{"compound": "Ni5Si", "space_group": "Cmmm, no. 65", "system": "(010) surface, 10.2 Å thick film", "method": "HSE06", "remark": "doubtful", "work function [eV]": 4.6}
{"compound": "Pd3NiZn2", "space_group": "Cmmm", "method": "PBEsol", "lowest optical-branch frequency at the BZ center (negative for an imaginary mode) [cm-1]": 39.42}
{"compound": "Ti2NbAl9", "space_group": "Immm, no. 71", "method": "PET-MAD-S 1.6 (machine-learned potential)", "remark": "without LO-TO splitting", "top zone-centre optical mode [cm-1]": 347}
{"compound": "ordered HfS0.5Se1.5", "space_group": "P2/m, no. 10", "system": "bromine-on-sulfur substitution (Br_S), 1-in-4 replacement", "method": "rVV10", "substitution energy E_sub [eV]": 0.3}
{"compound": "delafossite CuGaO2", "system": "(10-10) surface, 6.9 Å thick film", "method": "r2SCAN+D4", "work function [eV]": 5.7}
{"compound": "Ca2WO5", "space_group": "C2, no. 5", "system": "(001) surface, 16.1 Å thick film", "method": "r2SCAN", "ionization energy [eV]": 5.5}
{"compound": "β-PbO2", "space_group": "P42/mnm", "system": "(110) surface, 7.1 Å film", "method": "mTASK", "electron affinity [eV]": 6.8}
{"compound": "PbSnSeTe", "space_group": "R-3m, no. 166", "system": "arsenic-on-tellurium substitution (As_Te) (next to 6 Pb), 1-in-8 replacement", "method": "r2SCAN", "remark": "doubtful", "substitution energy E_sub [eV]": 1.0}
{"compound": "Sc4FeBi", "space_group": "C2/c, no. 15", "system": "(001) surface, 7.7 Å thick film", "method": "PBEsol", "computed electronic band gap [eV]": 0.0}
{"compound": "K3WS4", "space_group": "I-43m, no. 217", "system": "(001) surface, 19.0 Å thick film", "method": "HSE06", "computed electronic band gap [eV]": 0.0}
{"compound": "Sc2C", "space_group": "P-3m1, no. 164", "system": "silicon-on-carbon substitution (Si_C), 1-in-9 replacement", "method": "PBEsol", "DOS within ~0.4 eV of EF [states/eV per atom]": 0.852}
{"compound": "Ag3In", "space_group": "Pmmn, no. 59", "system": "(100) surface, 9.4 Å thick film", "method": "PET-OMat-S (machine-learned potential)", "surface formation energy [J/m²]": 0.6}
{"compound": "Hf3TaAl2C2", "space_group": "P3m1", "method": "r2SCAN", "DOS within ~0.4 eV of EF [states/eV per atom]": 0.308}
{"compound": "ordered Cd0.5Zn0.5S", "space_group": "Pmn21, no. 31", "system": "(100) surface, 3.9 Å thick film", "method": "vdW-DF-C09", "remark": "doubtful: it includes the strain energy of another functional's geometry", "surface formation energy [J/m²]": 0.5}
{"compound": "CdHgSeTe", "space_group": "P3m1", "system": "neutral Hg-on-Te antisite (next to 3 Cd and 1 Hg), 32-atom cell, from the pure elements", "method": "PBEsol", "formation energy E_f [eV]": 2.0}
{"compound": "GaAl2N2P", "space_group": "P3m1, no. 156", "method": "PET-OMAD-S (machine-learned potential)", "c44 [GPa]": 59.82, "isotropic Poisson ratio (VRH)": 0.292, "estimated Vickers hardness (empirical correlation) [GPa]": 9.605, "longitudinal wave velocity of the polycrystalline aggregate [km/s]": 7.630, "transverse acoustic velocity vT in polycrystalline form [km/s]": 4.136, "Debye characteristic temperature from elastic data [K]": 575.7}
{"compound": "Ba2ZnSeO6", "space_group": "Fm-3m", "method": "MACE-MPA-0 (machine-learned potential)", "average volume per atom [A^3/atom]": 13}
{"compound": "MgCd3Ga5", "space_group": "Fmm2", "method": "vdW-DF3-opt2", "formation enthalpy [eV per atom]": 0.0}
{"compound": "Ca2TiSiSe2O12", "space_group": "C2, no. 5", "method": "r2SCAN", "conduction-band effective mass [m_e]": 0.82}
{"compound": "RbLiZnO2", "space_group": "C2/m, no. 12", "system": "(100) surface, 14.3 Å thick film", "method": "PBEsol", "surface formation energy [J/m²]": 0.6}
{"compound": "Ca4MgS5", "space_group": "Immm, no. 71", "system": "neutral missing calcium atom (v_Ca) (site 2 of 2), 30-atom host supercell, chemical potentials taken from the elemental phases", "method": "r2SCAN", "formation energy E_f [eV]": 8.1}
{"compound": "Sr2MgSb2", "space_group": "Cmc21", "system": "(110) surface, 9.2 Å film", "method": "HSEsol", "computed direct band gap [eV]": 1.210}
{"compound": "Sr2Au3Al4Sb", "space_group": "P-4m2, no. 115", "system": "neutral missing gold atom (v_Au) (4-fold site), calculated in a cell of 30 atoms", "method": "PBEsol", "mean radial shift ⟨Δr⟩ of the defect's first neighbours (negative if inward) [Å]": 0.289, "max. displacement of host atoms [Å]": 0.346}
{"compound": "HfZr2MoN4", "space_group": "P3m1, no. 156", "system": "carbon-on-nitrogen substitution (C_N) (next to 3 Hf and 3 Mo), 1-in-16 replacement", "method": "HSE06", "substitution energy E_sub [eV]": 0.4}
{"compound": "CsAu2F7", "space_group": "C2/c, no. 15", "method": "r2SCAN+D3(BJ)-ATM", "average volume per atom [A^3/atom]": 18}
{"compound": "In5Ga3P6Sb2", "space_group": "Fmm2, no. 42", "method": "PBEsol", "lattice parameter a [Å]": 8.275, "lattice constant b [Å]": 16.65, "cell length c [Å]": 11.77}
{"compound": "Ti3VO8", "space_group": "Immm", "system": "(010) surface, 9.7 Å film", "method": "HSE06", "net magnetic moment μ [Bohr magnetons per atom]": 0.1}
{"compound": "CrFeCo2", "space_group": "I-4m2, no. 119", "system": "(100) surface, 6.9 Å thick film", "method": "PBEsol", "remark": "doubtful", "surface formation energy [J/m²]": 3.2}
{"compound": "La2Sn2O7", "space_group": "Fd-3m, no. 227", "system": "bromine-on-oxygen substitution (Br_O) (next to 4 La), 1-in-28 replacement", "method": "r2SCAN", "substitution energy E_sub [eV]": 9.0}
{"compound": "TaNiGa", "space_group": "I4mm, no. 107", "system": "(110) surface, 12.1 Å thick film", "method": "r2SCAN", "work function [eV]": 4.4}
{"compound": "CuAg3Hg2Si2Se4Te4", "space_group": "C2, no. 5", "method": "HSE06", "threshold energy for strong absorption (10 per micrometer) [eV]": 2.130, "reflectivity R(λ = 589 nm) [%]": 32.54, "n(589 nm)": 3.600, "k at 589 nm": 0.432, "n(193 nm)": 1.968, "k at 193 nm": 1.834}
{"compound": "MnFe2Pt2Ni", "space_group": "P4/mmm, no. 123", "system": "aluminum-on-iron substitution (Al_Fe) (site 3 of 3), 1-in-16 replacement", "method": "r2SCAN", "remark": "not the ground state", "lattice parameter a [Å]": 3.911, "cell length c [Å]": 10.58, "average distance from the dopant site to its 12 nearest neighbors [Å]": 2.722, "per-atom volume change ΔV/V0 [%]": 0.202}